First-principles data

SiH₃ on Br-precovered Mo(110) (6.2 Br/nm²), 1.12 nm² cell | rev-vdW-DF2 (remark: an adsorbed state may be short-lived) | shortest bond from adsorbate Si to surface Mo: 2.50 Å | shortest bond from adsorbate H to surface Mo: 1.86 Å | longest Si-H bond length within the adsorbate: 1.69 Å